anatase TiO2 (space group I41/amd), Y on Ti's site next to a vacancy of O by HSE06 (remark: the host may rearrange around Y_Ti(+1)) -> pairing energy (Fermi level at the host's own trapped hole's level, positive if bound) -0.43 eV
monoclinic hafnium oxide (space group P21/c), S–Sr complex (S_O–Sr_Hf) by r2SCAN (remark: S_O–Sr_Hf(+4) may not be converged; the host may rearrange around Sr_Hf(0)) -> pairing energy (S_O⁴⁺ + Sr_Hf⁰ → (S_O–Sr_Hf)⁴⁺, positive if bound) 3.72 eV
rock-salt magnesium oxide, B–Ga complex (B_Mg–Ga_Mg) by r2SCAN (remark: B_Mg–Ga_Mg(-3) has rearranged away from the named sites; the host may rearrange around B_Mg–Ga_Mg(-3); some electrons of B_Mg–Ga_Mg(-3) may be the host's own; some electrons of B_Mg(-2) may be the host's own) -> pairing energy (B_Mg²⁻ + Ga_Mg⁻ → (B_Mg–Ga_Mg)³⁻, positive if bound) 1.60 eV
cubic Y2O3 (space group Ia-3), interstitial O next to interstitial O by r2SCAN -> pairing energy (O_i⁺ + O_i⁺ → (O_i–O_i)²⁺, positive if bound) -0.12 eV, pairing energy (O_i⁰ + O_i⁺ → (O_i–O_i)⁺, positive if bound) 0.30 eV, pairing energy (O_i⁰ + O_i⁰ → (O_i–O_i)⁰, positive if bound) 0.10 eV, pairing energy (O_i²⁻ + O_i⁰ → (O_i–O_i)²⁻, positive if bound) 0.35 eV